Simulation summary

According to DFT (r2SCAN), Ga2 In1 P1 Sb2 in P3m1 (at 6 GPa) has a density of states within about 0.2 eV of the Fermi energy of 0.068 states/eV per atom.
At the DFT-PBEsol level, Bi1 In4 Sb3 in I4mm (at 1 GPa) shows a density of states within about 0.2 eV of the Fermi energy of 0.296 states/eV per atom.